Simulation summary

Formula, Space group, Method, E(VB) − E(VB−1) [eV]
LaP₂ (lanthanum diphosphide), P2₁/c, r2SCAN, 0.54
Y₂Se₂S, C2/m, r2SCAN+rVV10, 0.01
ScSrTlBr₆, P3̄1c, r2SCAN+rVV10, 0.40
Ca3BCNBr2, Pnma, r2SCAN, 0.00